- Hf2Zr2Cr3Fe5 (P6_3/mmc): GGA-PBE net spin moment 0.63 μB/atom
- SiGe (I-4m2): LDA ρ 5.104 g/cm3, nearest-neighbor distance averaged over all atoms 2.548 Å, cell parameter a 4.912 Å, length of lattice vector c 2.717 Å, average Ge-site bond length (6 nearest neighbors) 2.604 Å